Simulation summary

Formula; Case; Theory; Remark; Binding energy Eb of the nitrogen 1s level with respect to the vacuum level of the surface without adsorbates (calibrated to one measured line) [eV]
amorphous SiO2 with 4.1 Si-CH3 per nm²; "N atom (in NH; bonded to H, and to C and Si of the surface) of reacted atomic N (turned into CH3N (with CH3 from the slab, on Si)), coverage 0.69 per nm²"; PBEsol ΔSCF on r2SCAN+rVV10 geometries; "its lab check passed, but had no case like this; one small patch, and a learned potential made the glass; other products may be lower"; 404.28